Computed values

SevenNet-l3i5 (machine-learned potential) predicts that orthorhombic PbRuO3Se (No. 38) (remark: doubtful: it relaxed to a cell whose proportions differ from the given one's by over 8%) has a min. optical phonon freq. at Γ (imag. as negative) of -60.33 1/cm.

PET-OMat-S (machine-learned potential) predicts that Sc2GaAlN4 (P3m1) (at 3 GPa) has a min. optical phonon freq. at Γ (imag. as negative) of 98.53 1/cm.

GGA-PBEsol gives cubic ScAl3N4 (No. 221) (ε = +3% along [110], all other strain components zero) a min. optical phonon freq. at Γ (imag. as negative) of 222.9 1/cm and an average ε_∞ of 6.753.

GGA-PBEsol predicts that matlockite (PbFCl) (P4/nmm) (at 6 GPa) has a min. optical phonon freq. at Γ (imag. as negative) of 57.33 1/cm, an average ε_∞ of 5.038, a n_∞ (orientational average) of 2.244 and a Δn (n_e − n_o) of -0.137. In the lab, PbFCl (matlockite, P4/nmm) at ambient pressure shows a refractive index of 2.1 (at 589 nm).

GGA-PBE predicts that In2PAs (P3m1) has a min. optical phonon freq. at Γ (imag. as negative) of 43.64 1/cm.

DFT-LDA gives trigonal In6PAs5 (No. 156) a min. optical phonon freq. at Γ (imag. as negative) of 27.94 1/cm.

GGA-PBEsol gives rhombohedral Li2HCl (No. 166) (+2% [1-100] uniaxial strain) a min. optical phonon freq. at Γ (imag. as negative) of 200.9 1/cm and an average ε_∞ of 3.494.

MACE-MPA-0 (machine-learned potential) predicts that tetragonal AuAlTeSe (No. 129) has a min. optical phonon freq. at Γ (imag. as negative) of 18.90 1/cm.

PET-MAD-S 1.6+D3(BJ) (machine-learned potential) gives cubic aluminum nitride (No. 225) ((001) in-plane biaxial strain of -3%, no out-of-plane cell relaxation) a min. optical phonon freq. at Γ (imag. as negative) of 455.7 1/cm.

MACE-MPA-0 (machine-learned potential) predicts that trigonal BiLuO3 (No. 156) has a min. optical phonon freq. at Γ (imag. as negative) of 74.52 1/cm.

GGA-PBEsol gives trigonal MgZn3S3Te (No. 156) (-1.5% [11-20] uniaxial strain) a min. optical phonon freq. at Γ (imag. as negative) of 41.01 1/cm.

GGA-PBEsol gives WZ aluminum arsenide a min. optical phonon freq. at Γ (imag. as negative) of 67.12 1/cm and an average ε_∞ of 9.542. Experiment gives AlAs (zincblende, F-43m) an electronic permittivity of 8.18.